First-principles data

At the DFT (r2SCAN) level, Ga2PbO5 in Cmcm shows a formation enthalpy of -1.57 eV atom⁻¹.

According to DFT (r2SCAN), Mg2Pd5Sn in Pbam has a formation enthalpy of -0.67 eV atom⁻¹.

According to DFT (r2SCAN), YLiSiO4 in Pnma has a formation enthalpy of -3.25 eV atom⁻¹.

At the r²SCANh level, TaBi11Sr8O38 in P2 shows a formation enthalpy of -1.69 eV atom⁻¹.

At the DFT (r2SCAN) level, Cu16Ni47Mg in I4/mmm shows a formation enthalpy of 0.05 eV atom⁻¹.

At the r²SCAN+U level, Cu8Ba15NaO24 in C2 shows a formation enthalpy of -2.17 eV atom⁻¹.

At the DFT (r2SCAN) level, La2SiO4CN2 in P21/c shows a formation enthalpy of -2.61 eV atom⁻¹.

At the HSEsol level, Mg8Cd7SnTe4Se12 in P1 shows a formation enthalpy of -0.94 eV atom⁻¹.

At the r²SCAN+rVV10 level, Sc3RbSe4 in P63/mmc shows a formation enthalpy of -1.85 eV atom⁻¹.

At the r²SCAN+rVV10 level, SnPd5Se2 in I4/mmm shows a formation enthalpy of -0.42 eV atom⁻¹.

At the DFT (r2SCAN) level, Ag32O in Pm-3m (spin polarization neglected) shows a formation enthalpy of 0.01 eV atom⁻¹.

At the DFT (r2SCAN) level, ZnRu63 in Fmm2 shows a formation enthalpy of 0.01 eV atom⁻¹.